RPBE//rev-vdW-DF2 run on *MoNCl2 + *H → *MoNCl + *HCl over Mo/N-terminated β-phase Mo2N(001) (remark: this method puts whole depositions too far uphill) finished: reaction energy relative to isolated adsorbed species, without coadsorbate interactions = 1.65 eV
r2SCAN with a full core hole run on amorphous In-Ga-Zn oxide (In:Ga:Zn = 1:3:6), O atom (of a hydroxyl; neighbours Ga at 1.89 Å (which has 4 O), Zn at 2.06 Å (4 O); H at 0.965 Å; 0.97 Å from the defect) at interstitial H (charge +1; as a hydroxyl; nearest metals Ga at 2.4 Å, Zn at 2.6 Å, Zn at 2.7 Å, Zn at 2.8 Å and Ga at 3.2 Å) (remark: such values missed their lab check; a learned potential made the glass) finished: O K-edge XAS onset shift vs. the same atom in the defect-free structure = 0.83 eV, change in oxygen K-edge X-ray absorption centroid energy from that of the same atom without the defect = 0.68 eV
hybrid DFT (HSE06) run on ZnInGaO4 (indium gallium zinc oxide) (R3m, No. 160), strontium incorporated on the indium sublattice finished: nearest-neighbour Sr–O distance, charge state -1 = 2.40 Å, displacement of Sr from the lattice site in charge state -1 = 0.02 Å
DFT (r2SCAN) run on Mo (molybdenum) (Im-3m, No. 229), free-standing (111) slab, 1.18 nm thick,, 13 monolayers (remark: not checked against measurements) finished: energy per atom relative to the bulk crystal at 0 K = 0.534 eV atom⁻¹, (E − E_bulk)/A at 0 K (A the nominal surface area) = 3.23 J/m^2
a collision-limit estimate on ωB97M-V//PBE0-D3(BJ) run on the gas-phase reaction La(vinyl)3 → La(vinyl)2 + vinyl (remark: not checked against measurements) finished: log₁₀ of the upper-bound high-pressure-limit rate coefficient in s⁻¹ at 200 °C = -18.9, log₁₀ of the upper-bound high-pressure-limit rate coefficient in s⁻¹ at 300 °C = -12.4, log₁₀ of the upper-bound high-pressure-limit rate coefficient in s⁻¹ at 400 °C = -7.8
HSE06 on r2SCAN+rVV10 geometries run on Lu-doped, O-deficient anatase TiO2 (2 Lu_Ti + 1 V_O in 12 f.u.), most stable arrangement identified, cell fully relaxed at 0 GPa (remark: the same calculation in r2SCAN+rVV10 missed its lab check; the rutile cell can't hold a distortion that may lower it; these methods wrongly put other TiO2 phases below rutile) finished: total-energy difference (this phase minus rutile) = -99.0 meV per formula unit
transition-state theory on r2SCAN+rVV10 run on amorphous SiO2 with 4.1 OH per nm², reaction [C2H3O2]* + Hf(MeCp)2Me(OMe) → Me* + [C2H3O2]Hf(MeCp)2(OMe) (Hf(MeCp)2Me(OMe) = methoxo(methyl)bis(methylcyclopentadienyl)hafnium) at a full inhibitor layer of acetic acid (bound by AcOH + OH* → C2H3O2* + H2O; 3.4 per nm²), less one molecule per cell,, 1.45 nm² cell, gas at 10 Pa (remark: not checked against measurements; an unconfirmed saddle; one patch of a glass that a learned potential made; the slab has a lower form; with estimated vibrations) finished: log10(ν / s⁻¹) of the reaction out of the adsorbed state at 250 °C = 13.0, log10[k(250 °C)/s⁻¹] for the adsorbed precursor state reacting = -7.2
r2SCAN+rVV10 run on 2H-MoSe2 (P63/mmc) with V on 12.5% of the Mo sites (2.0×10²¹ cm⁻³), bulk layered crystal, periodic array of neutral dopants, at the undoped r2SCAN+rVV10 lattice (remark: not checked against measurements; rough, as the carriers share unlike valleys) finished: average linear lattice strain if the cell were allowed to relax = -0.223 %, Δc/c upon cell relaxation = -1.072 %, strain normal to the c axis if the cell were allowed to relax = 0.202 %, relative change in lattice parameter per unit dopant concentration = -1.10 Å3, computed band gap change due to dopant-induced lattice strain alone = -0.057 eV
harmonic transition-state theory on rev-vdW-DF2 run on decomposition of adsorbed Rh(C2H4)2 to adsorbed Rh(C2H4) and adsorbed C2H4 on Al/Rh-terminated RhAl(110) (remark: this method missed its lab check on barriers) finished: log10 of the rate constant of the forward reaction in s⁻¹ at 200 °C = 1.9, log10 of the rate constant of the forward reaction in s⁻¹ at 300 °C = 3.7, log10 of the rate constant of the forward reaction in s⁻¹ at 400 °C = 5.0, log10 of the reverse reaction rate per site in s⁻¹ at unit coverages and 300 °C = 3.3
DFT (r2SCAN) run on AlP (F-43m), Mn on Al's site at the intrinsic stacking fault on (111), charge -1 finished: Bader charge of Mn at the site nearest the fault plane = 1.03 e, dNN(Mn), site closest to fault plane = 2.429 Å, Bader charge on Mn in the bulk-like region far from the fault = 1.02 e, nearest-neighbor distance of Mn far from the fault = 2.422 Å
PBE0-D3(BJ)//ωB97X-D3(BJ) run on gas-phase DI channel e⁻ + ZrCl4(C2H4) → 2e⁻ + ZrCl3(C2H4)⁺ + Cl (remark: not checked against measurements) finished: thermodynamic energy threshold E_thr at 0 K = 11.15 eV
DFT-LDA run on rutile cell of 8 TiO2 formula units with 2 Ti replaced with Sc and 1 O atom removed, most stable configuration found, (110)-oriented film, +2% in-plane biaxial strain, Imm2 symmetry, axes of the ideal rutile cell (a ≤ b), monodomain at 0 K and fixed strain (remark: the same calculation in r2SCAN+rVV10 missed its lab check; functionals disagree on whether it's polar; for one orientation of the dopants; undoped rutile TiO2 comes out much too soft) finished: directionally averaged static relative permittivity εr = 85.5, out-of-plane static dielectric constant = 25.0, total (electronic + ionic) dielectric constant along a = 100, static permittivity εb = 100, total (ionic + electronic) dielectric constant in the c direction = 55.7
DD-RSH-CAM run on GeSi3 (P-4m2), interstitial Cu, an ordered alloy (remark: a lower state may be missing; a less sure level; may be too deep; less sure for a partly filled d or f shell; this method missed its lab check) finished: (1+/0) donor level above the valence band = 0.77 eV, (1+/0) donor level below the conduction band = 0.12 eV
rev-vdW-DF2 run on subsurface interstitial N under the Ru(0001) surface, 1.7 N atoms/nm², most stable site up to 2.15 Å deep (remark: this method missed its lab check on pure metals) finished: energy of absorption per N atom from NH3 gas with release of 3/2 H2 gas (negative if exothermic) = 1.86 eV, energy relative to the adsorbed state N* = 2.24 eV
LAK on r2SCAN geometries run on amorphous In-Ga-Zn oxide (In:Ga:Zn = 2:1:2), In atom (bonded to 6 O; 3.49 Å from the defect) at an O vacancy (charge +2; the missing O was bonded to 1 Ga and 3 Zn; nearest metals Ga at 2.1 Å, Zn at 2.2 Å, Zn at 2.3 Å, Zn at 2.7 Å and Zn at 3.2 Å) (remark: such values missed their lab check, which had only other elements; a learned potential made the glass; includes a lasting rearrangement of the glass) finished: QCC C_Q for In-115 = 152 MHz
scalar-relativistic CCSD(T) run on free pair of neutral neon and cadmium atoms, head-on approach along the lowest potential curve found, at the stated c.m. energy (remark: not checked against measurements) finished: classical turning point at 1000 eV = 0.4926 Å, classical turning point at 3000 eV = 0.3233 Å
HISS run on near-interfacial V_O defect containing 2 added F atoms, a-HfO2 on a-In2O3, a-HfO2 side of interface 1, d = 1.0 Å (remark: one site in one model; a lower structure may be missing; not checked against measurements) finished: defect passivation energy, F2 molecule reference, mid-gap Fermi level of amorphous In2O3 (negative = energy released) = -5.68 eV, passivation reaction energy using 2 HF as the source and giving off H2 (negative for exothermic), with EF at mid-gap of amorphous In2O3 = 0.41 eV
DFT (PBEsol) run on tetragonal (P42/nmc) ZrO2 co-doped with 6.25 at.% Si and 6.25 at.% Ce (cation basis), relaxed lattice parameters and positions (zero stress), one Zr28Si2Ce2O64 SQS, no configurational averaging (remark: not checked against measurements) finished: shortest lattice parameter of the pseudocubic cell = 5.087 Å, intermediate edge length of the pseudocubic cell = 5.115 Å, length of the longest pseudocubic cell edge = 5.117 Å
RPBE//r2SCAN+rVV10 run on non-crystalline GaF3, reaction Ga* + 3 F* + 2 Sn(acac)2(g) → Ga vacancy + GaF(acac)2(g) + 2 SnF(acac)(g) at a top Ga atom (originally bonded to 5 F), 1.39 nm² surface cell (remark: r2SCAN+rVV10 missed its lab check on which materials etch; one site of one small amorphous model) finished: overall reaction energy per atom removed = 0.11 eV
DFT (PBEsol) run on sinoite (disilicon dinitride oxide), interstitial zinc diffusion, path: the lowest for long-range travel along one line, charge 0 (remark: not checked against measurements) finished: ΔP_min, lowest principal value of the transition-state elastic dipole tensor less the orientational average of the ground-state one (P > 0 for expansion) = -3.1 eV, ΔP2 (ΔP1 ≤ ΔP2 ≤ ΔP3), principal values of the saddle-point elastic dipole minus the orientation-averaged ground-state dipole, positive = expansive = 1.2 eV, maximum eigenvalue of the elastic dipole difference P_saddle − ⟨Pgs⟩, with ⟨ ⟩ the average over orientations (positive = expansive) = 4.2 eV
r2SCAN+rVV10 run on one In atom on a free-standing 1H-WSe2 monolayer with a top-bottom Se vacancy pair at the closest possible separation, adatom at its adsorption site, supercell with 79 sheet atoms finished: E_HOMO − E_vac (atom side) = -4.60 eV, lowest unoccupied level relative to vacuum on the atom side = -4.18 eV
LAK on r2SCAN geometries run on amorphous InGaO_x (In/Ga = 1/5), O atom (neighbours Ga at 1.89 Å (which has 5 O), Ga at 2.00 Å (6 O), In at 2.12 Å (4 O), Ga at 2.25 Å (6 O); 4.35 Å from the defect) at an O vacancy holding one H (charge 0; as H on metal; the missing O was bonded to 3 Ga; nearest metals Ga at 1.8 Å, Ga at 1.9 Å, Ga at 2.2 Å, Ga at 3.3 Å and In at 3.9 Å) (remark: not checked against measurements; a learned potential made the glass; the structure isn't a minimum in HSE06; this form is never the stable one in HSE06) finished: isotropic hyperfine interaction constant of the ¹⁷O nucleus = -88.0 MHz, ¹⁷O hyperfine principal value (smallest in magnitude) = -71.0 MHz, ¹⁷O hyperfine tensor eigenvalue of second-largest magnitude = -71.0 MHz, largest-magnitude principal value of the ¹⁷O hyperfine tensor = -123 MHz
PBE0-D3(BJ)//ωB97X-D3(BJ) run on gas-phase reaction Ru(cyclo[CHCHCHCHN])(EtCp) + SiH(NH2)3 → RuH(cyclo[CHCHCHCHN]) + Si(NH2)3(cyclo[C(CH2CH3)CHCHCHCH]), second reactant: a molecular model of a hydride on nitride; surface modeled: silicon nitride (remark: not checked against measurements) finished: 298 K reaction enthalpy = 346.7 kJ/mol
HSE06 on r2SCAN geometries (VASP) run on SiC (silicon carbide) (F-43m, No. 216), Li in an interstitial site at the intrinsic (111) stacking fault, charge state +1, relative to its most stable bulk site on the lower-energy side of the polar fault (remark: not checked against measurements; uncertain by about 0.01 eV from the potential step across the fault) finished: site energy E_site for a position adjacent to 3 C and offset 1.4 Å from the middle of the fault toward the cation-polar face = 0.258 eV, site energy E_site for a position adjacent to 4 C and offset 4.1 Å from the middle of the fault toward the cation-polar face = 0.001 eV
DFT (r2SCAN) run on interstitial O in amorphous In-Ga-Zn oxide (In:Ga:Zn = 5:1:3), charge -2, as an oxide ion, with O bonded to Zn at 1.93 Å, In at 2.05 Å, In at 2.08 Å (remark: a learned potential made the glass) finished: largest harmonic vibrational wavenumber with only the defect atoms free to move = 621 1/cm, Bader effective charge of that O = -1.28 e
DLPNO-CCSD(T)/CBS//B3LYP-D4 plus ωB97M-V/SMD solvation with no outer waters run on [Au(H2O)4]³⁺(aq) + C3H4N2(aq) ⇌ [Au(C3H4N2)(H2O)3]³⁺(aq) + H2O, ligand, in any protonation state: pyrazole (remark: the same calculation in ωB97M-V/SMD missed its lab check; the method's mean absolute error on like measurements is 9.5 log units) finished: log K for binding at 25 °C = 16.9
rev-vdW-DF2 run on cyclo[CH2CH2CH2CHCH]* on Ir(111) finished: change in zero-point vibrational energy (ZPVE) upon adsorption = -0.01 eV, net atoms-in-molecules (AIM) charge of the adsorbate = -0.05 e, ΔΦ upon adsorption (1 adsorbate per 1.03 nm²) = -0.86 eV, ω_max of the adsorbate (harmonic) = 2989 1/cm
rev-vdW-DF2 on r2SCAN+rVV10 geometries run on isolated In atom on defective free-standing ML InSe (one V_Se, upper face) (remark: the same calculation in r2SCAN+rVV10 missed its lab check) finished: E_bind at the most favourable binding site, free-atom reference, positive when bound = 1.94 eV, transition-state energy for penetration relative to the free atom = -0.27 eV, relative energy of the deepest site (zero: adatom on pristine sheet) = -0.57 eV, energy relative to an adatom on the pristine sheet at the transition state for passing through = 1.09 eV
ωB97X-D3(BJ) run on gas-phase reaction Si(CH3)3(OCH3) + SiH(OSiH3)3 → Si(CH3)3(Si(OSiH3)3) + CH3OH, second reactant: a molecular model of a hydride; surface modeled: silica finished: change in entropy from reactants to products at 298 K and 1 bar = -6.6 J/(mol K), vibrational zero-point term in ΔrH = 2.4 kJ/mol
G0W0 from r2SCAN + r2SCAN relaxation energies run on corundum (aluminum oxide), gallium incorporated on the aluminum sublattice (remark: the host's gap may be too narrow; not converged with the cell's size; not checked against measurements) finished: (0/2-) transition level above the valence band = 8.52 eV
hybrid DFT (HSE06) run on an O vacancy near the interface of amorphous Al2O3 on amorphous SiO2, 2.1 Å into the amorphous Al2O3 from interface 2, at a site bonded to 3 Al, Fermi level at the VBM of amorphous Al2O3, against O2 molecules (remark: one site in one model; includes a wider rearrangement of the stack; not checked against measurements) finished: defect formation energy in charge state +1 = 3.04 eV
PBEsol (partly with r2SCAN force constants) + T-matrix and Boltzmann transport run on wurtzite BeO (P63mc), N on O's site, neutral, 1 unpaired electron, 1e20 defects/cm³, 300 K, relaxation-time approximation (remark: the same calculation in r2SCAN missed its lab check; leaves out scattering by the defect's spin or reorientation) finished: frequency below which phonons carry 50% of the heat = 11 THz, phonon mean free path at 50% cumulative thermal conductivity = 53 nm